[HSE06 hybrid DFT] NiAuSnSb in P3m1, (11-20) surface, 4.1 Å film: calculated band gap Eg = 0.00 eV
[r2SCAN+D3(BJ)] monoclinic TaAs2 (tantalum diarsenide) in C2/m, neutral V(As) (6-fold site), cell size N_atoms = 36: calculated highest occupied to lowest unoccupied eigenvalue gap = 0.000 eV